Compound; Space group; Method; Energy relative to the R3m structure [meV/atom]
3C-SiC; F-43m; GGA-PBEsol; 0.31